Simulation summary

We ran LDA on RbBaSb [F4̄3m, no. 216] and found that its volume is 45.4 Å³ per atom.